zinc-blende GaAs, point defect O_As, charge 0, spin 1/2, about C3v symmetry, nucleus: As with 4 Ga at 2.45 to 2.46 Å, 10.08 Å from the atom with the most spin, mean of 3 alike
functional: PBEsol on HSE06 geometries
remark: this charge is never the stable one; the isotropic part lacks core polarization; in a test radical the isotropic part was over 25% off the all-electron value
A_iso(⁷⁵As): 16.4 MHz
⁷⁵As anisotropic hyperfine constant b (A∥ = a + 2b): -0.36 MHz